Task: estimate the PBE0-D3(BJ) result for the gas-phase reaction Sn(NEt2)2 → Sn(NHEt)(NEt2) + C2H4 (remark: not checked against measurements).
Answer: ΔH_rxn at 298 K 73.1 kJ/mol and entropy change of the reaction at 298 K and 1 bar 172 J/(mol K)

Q: What does ωB97M(2)//PBE0-D3(BJ) give for the gas-phase reaction GaCl2(NHEt) → GaHCl2 + HN=CHMe (remark: not checked against measurements)?
A: The ΔH_rxn at 298 K is 127.6 kJ/mol.

Task: estimate the RPBE//PBE0-D3(BJ) result for the gas-phase reaction Al(hfac)(CH3)2 → Al(CH3)2 + hfac (hfac: hexafluoroacetylacetonate) (remark: not checked against measurements).
Answer: Δ_rH(298 K) 506.3 kJ/mol

Q: What does optB88-vdW//PBE0-D3(BJ) give for the gas-phase reaction MoBr3 → MoBr2 + Br (remark: not checked against measurements)?
A: The Δ_rH(298 K) is 344.6 kJ/mol.

Q: What does rev-vdW-DF2//PBE0-D3(BJ) give for the gas-phase reaction Rh(EtCp)(chd) → Rh(cyclo[CH2CHCHCHCHCH])(EtCp) + H (chd: 1,3-cyclohexadiene) (remark: not checked against measurements)?
A: The Δ_rH(298 K) is 338.2 kJ/mol.

Task: estimate the CCSD(T)//PBE0-D3(BJ) result for the gas-phase reaction Sb(SiMe3)3 + NH3 → Sb(SiMe3)2(NH2) + SiHMe3 (remark: not checked against measurements).
Answer: ΔH_rxn at 298 K 82.8 kJ/mol

Q: What does ωB97M-V//PBE0-D3(BJ) give for the gas-phase reaction WF5 + SiH4 → WHF4 + SiH3F (remark: not checked against measurements)?
A: The ΔH_rxn at 298 K is -28.7 kJ/mol, the ΔG (298 K, 1 bar) is -31 kJ/mol, the ΔG (500 K, 1 bar) is -34 kJ/mol and the ΔG (700 K, 1 bar) is -37 kJ/mol.

Q: What does RPBE//PBE0-D3(BJ) give for the gas-phase reaction Ir(EtCp)(cod) → IrH(cod) + cyclo[C(CHCH3)CHCHCHCH] (cod: 1,5-cyclooctadiene) (remark: not checked against measurements)?
A: The Δ_rH(298 K) is 239.3 kJ/mol.

Q: What does r²SCAN-D4//PBE0-D3(BJ) give for the gas-phase reaction SiH2(CH3)2 → Si(CH3)2 + H2 (remark: not checked against measurements)?
A: The Δ_rH(298 K) is 246.0 kJ/mol.

Task: estimate the RPBE//PBE0-D3(BJ) result for the gas-phase reaction SiH2Br2 → SiHBr + HBr (remark: not checked against measurements).
Answer: Δ_rH(298 K) 239.7 kJ/mol

Q: What does PW6B95-D3(BJ)//ωB97X-D3(BJ) give for the gas-phase addition pathway from MoO2F2 + HI to MoO(OH)F2I (remark: not checked against measurements)?
A: The Δ_rH(298 K) is -25.4 kJ/mol.

Q: What does CCSD(T)//PBE0-D3(BJ) give for the gas-phase reaction CH2CHNH2 → CH2CHNH + H?
A: The Δ_rH(298 K) is 368.7 kJ/mol.

Task: estimate the PBE0-D3(BJ)//ωB97X-D3(BJ) result for the gas-phase protolysis Zn(CH3)2 + HCl → Zn(CH3)Cl + CH4.
Answer: Δ_rH(298 K) -157.8 kJ/mol

Task: estimate the PBE0-D3(BJ)//ωB97X-D3(BJ) result for the gas-phase reaction HN(CH3)2 + SiCl(OSiH3)3 → HCl + Si(OSiH3)3(N(CH3)2) (second reactant: a molecular model of a chloride; surface modeled: silica) (remark: not checked against measurements).
Answer: Δ_rH(298 K) 27.2 kJ/mol

Q: What does PBE0-D3(BJ) give for the gas-phase reaction Pt(MeCp)(CH3)3 → Pt(CH3)2 + cyclo[C(CH3)CH(CH3)CHCHCH] (remark: not checked against measurements)?
A: The Δ_rH(298 K) is 142.5 kJ/mol and the Δ_rS(298 K, 1 bar) is 184 J/(mol K).

Task: estimate the ωB97M-V//PBE0-D3(BJ) result for the gas-phase reaction CH2C(OH)CHCO → CH2C(O)CHCO + H (remark: not checked against measurements).
Answer: Δ_rH(298 K) 339.4 kJ/mol

Q: What does ωB97M-V//PBE0-D3(BJ) give for the gas-phase reaction SiF(CH3)3 → Si(CH2)(CH3)2 + HF (remark: not checked against measurements)?
A: The Δ_rH(298 K) is 366.4 kJ/mol.

Task: estimate the r²SCAN-D4//ωB97X-D3(BJ) result for the gas-phase ligand exchange TaI5 + SiH3N(CH3)2 → Ta(N(CH3)2)I4 + SiH3I (remark: not checked against measurements).
Answer: Δ_rH(298 K) -41.6 kJ/mol

Task: estimate the RPBE//PBE0-D3(BJ) result for the gas-phase reaction Al(CH3CH(CH2)CH3)2(CH3) → Al(CH3CH(CH2)CH3)2 + CH3 (remark: not checked against measurements).
Answer: Δ_rH(298 K) 307.3 kJ/mol

Q: What does PBE0-D3(BJ)//ωB97X-D3(BJ) give for the ligand redistribution MoO2Cl2(g) + SiH2I2(g) → MoO2ClI(g) + SiH2ClI(g) (remark: not checked against measurements)?
A: The Δ_rH(298 K) is -12.3 kJ/mol.

Task: estimate the PW6B95-D3(BJ)//ωB97X-D3(BJ) result for the gas-phase abstraction Ir(acac)(CO)2 + NH2 → Ir(CH3C(O)CHC(CH2)O)(CO)2 + NH3 (acac: acetylacetonate) (remark: the same calculation in ωB97M-V missed its lab check on transition metals' reaction enthalpies).
Answer: Δ_rH(298 K) -57.7 kJ/mol

Task: estimate the PBE0-D3(BJ) result for the gas-phase reaction SiH3(OSiMe3) → SiH2 + SiMe3(OH) (remark: not checked against measurements).
Answer: ΔH_rxn at 298 K 335.1 kJ/mol and entropy change of the reaction at 298 K and 1 bar 152 J/(mol K)

Q: What does CCSD(T)//PBE0-D3(BJ) give for the gas-phase reaction SiMe3(OMe) + HF → SiMe3F + MeOH (remark: not checked against measurements)?
A: The ΔH_rxn at 298 K is -43.4 kJ/mol.

Task: estimate the CCSD(T)//ωB97X-D3(BJ) result for the ligand redistribution Ni(CH2CHCH2)2(g) + Zn(C2H5)2(g) → Ni(CH2CHCH2)(C2H5)(g) + Zn(CH2CHCH2)(C2H5)(g) (remark: not checked against measurements; a large T1 diagnostic).
Answer: Δ_rH(298 K) 92.9 kJ/mol